Simulation summary

At the RPBE level, S substituting for Al at the coincidence θ-CuAl<sub>2</sub>–TaN interface (Al-terminated CuAl<sub>2</sub>(001), N-terminated WC-type TaN(0001)) (one solute atom per 1.08 nm², with TaN strained 0.1% and -3.7% to fit a 3:15 surface-cell match at 15° rotation) (remark: not checked against measurements; an idealized interface, with no sites tried inside the TaN; the solute relaxes over 1 Å off that site) shows an E<sub>seg</sub>,min (from a substitutional site in bulk CuAl<sub>2</sub>, negative if bound) of -1.35 eV. At the r2SCAN level, molybdenum substituting for copper at the (211) twin boundary in θ-CuAl<sub>2</sub> (substitutional at the most open Cu site, one solute per 0.74 nm²) (remark: not checked against measurements) shows a solute segregation energy, referenced to a substitutional site in bulk CuAl<sub>2</sub> (negative values favour segregation) of -0.79 eV.